Computed values

| Compound | Space group | Method | Remark | Result |
|---|---|---|---|---|
| GaMg₃ | I4/mmm, No. 139 | DFT-PBEsol | without LO-TO splitting | highest-frequency Γ mode without LO–TO splitting 269 1/cm |
| CuFe₂MnN | P4/mmm, No. 123 | DFT-r2SCAN | - | net magnetization 1.76 μB/atom |